First-principles data

PBEsol on r2SCAN geometries predicts that Fe substituting for Rh (FeRh) in rhodium silicide (space group Pnma, No. 62) has an atomic magnetic moment of iron of 1.05 μ_B.